Computed values

NaMg₂CoH₈ (P3̄m1) / r2SCAN with spin–orbit coupling / r2SCAN gap with the coupling: 2.08 eV